compound	space group	system	method	result
Sc$_2$InAlN$_4$	R$\bar{3}$m, #166	uniaxial strain ε = +2% along [0001]	LDA	strain energy 5.042 meV atom⁻¹; uniaxial tensile stress (negative in compression) 7.962 GPa
Ba$_3$Sr$_3$P$_3$ICl$_2$	Cm, #8	(001) biaxial strain, ε = -3.6%	PBEsol	strain energy 16.78 meV atom⁻¹; mean in-plane normal stress in the tension-positive convention -2.319 GPa
In$_3$GaSe$_2$S$_2$	R3m, #160	(0001) biaxial strain, ε = +2%	PET-OMat-S+D3(BJ) (machine-learned potential)	strain energy 5.610 meV atom⁻¹; mean in-plane normal stress in the tension-positive convention 1.694 GPa
InGaAl3P5	Imm2	ε_biax = +1% in the (001) plane, all other strains zero	GFN1-xTB (tight binding)	strain energy 2.154 meV atom⁻¹; mean in-plane normal stress in the tension-positive convention 1.495 GPa